tetragonal bismuth cobaltate (space group P4mm)
functional: r2SCAN+U shifted to the HSE06 gap
n(E ⊥ c) at 589 nm: 2.47
refractive index at 589 nm for light polarized along c: 2.61

Ca₂Ru₂O₇ (space group Ima2)
functional: r2SCAN
hole effective mass along the b axis: 3.3 m0
mh* (∥ a): 5.4 m0
mh* (∥ c): 15 m0

Y₂CuGe₄ (space group Amm2)
functional: r2SCAN
Im ε_inter at ħω = 3 eV: 15
Im ε_inter at ħω = 5 eV: 9.9

ordered BaAu₃Ga₀.₅Al₀.₅ (space group C2/m)
functional: r2SCAN
cell volume per atom: 24.6 Å³/atom